rev-vdW-DF2 run on PdTe [R3̄m] finished: ΔE_f = -0.24 eV per atom; vs lab value: PdTe (P63/mmc): formation enthalpy -9 kcal/mol (298 K)
HSE06+D3 run on BaIn₂SiTeS₅ [P3₁] finished: ΔE_f = -1.04 eV per atom
DFT (r2SCAN) run on Ni₂O₃ [R3̄] finished: ΔE_f = -1.09 eV per atom; vs lab value: Ni2O3 (phase not stated): formation enthalpy -1.015 eV/atom
DFT (r2SCAN) run on Cu2WO4 [P2/c] finished: ΔE_f = -1.51 eV per atom
r2SCAN+rVV10 run on Mg2HgTe3 [Pnnm] finished: ΔE_f = -0.71 eV per atom
DFT (r2SCAN) run on La2MgGeO6 [Fm-3m] finished: ΔE_f = -3.09 eV per atom
DFT (r2SCAN) run on K3Pd8Hg [P63/mmc] finished: ΔE_f = -0.07 eV per atom
DFT (r2SCAN) run on K₃SnCl₅ [P2₁/c] finished: ΔE_f = -1.85 eV per atom